First-principles data

[DFT (r2SCAN)] monoclinic BaSr2ZnF8 [P2/m, No. 10], neutral v_{F} defect (4-fold site), supercell of 36 atoms: average outward displacement of the defect's nearest neighbors = 0.068 angstrom, displacement d_max of the most displaced host atom = 1.679 angstrom
[hybrid DFT (HSE06)] NiTa2O6 [P42/mnm], Ti substituting for Ni, 1 in 4 (remark: doubtful): theoretical largest energy gap near the Fermi level = 1.607 eV
[hybrid DFT (HSE06)] MnIrCl6 [C2] (remark: doubtful: it includes the strain energy of another functional's geometry): E_form = -0.9 eV/atom
[DFT-PBEsol] tetragonal CoAu8 (100) [I4/mmm, No. 139], slab thickness = 17.4 Å (remark: not the ground state): total magnetic moment per atom = 0.2 Bohr magnetons per atom
[PBEsol+D3] tetragonal MgZn2Se3 (100) [I-4m2, No. 119], slab thickness = 4.0 Å: theoretical energy gap = 2.9 eV
[hybrid DFT (HSE06)] tetragonal TiRhCu (110) [I4mm, No. 107], slab thickness = 4.4 Å: theoretical energy gap = 0.0 eV
[DFT-PBEsol] tetragonal Ni4Cu5 (101) [I4/mmm, No. 139], slab thickness = 9.5 Å: theoretical energy gap = 0.0 eV
[DFT (r2SCAN)] tetragonal Zr2RuZn (110) [P4/mmm, No. 123], slab thickness = 6.9 Å: surface energy γ = 1.8 J m⁻²
[MACE-MPA-0 (machine-learned potential)] cubic SrAlO3 [Pm-3m, No. 221]: G_Hill = 59.29 GPa, E_Hill = 155.5 GPa, C11 = 210.7 GPa, C12 = 100.4 GPa, C44 = 62.22 GPa, Poisson's ratio νH in the Hill approximation = 0.311
[DFT-PBEsol] tetragonal BaLaNiRuO6 (100) [I-4, No. 82], slab thickness = 11.1 Å (remark: doubtful: two programs disagree under PBEsol): D(E) averaged from about 0.2 eV below to about 0.2 eV above EF = 0.280 states/eV per atom, spin polarization around the Fermi energy = 17.75 %
[rev-vdW-DF2] tetragonal HfZrAg (110) [I4mm, No. 107], slab thickness = 11.3 Å: vacuum work function = 4.0 eV
[SevenNet-0 (machine-learned potential)] orthorhombic Ca3Zn11 [Immm, No. 71]: bulk modulus K = 51 GPa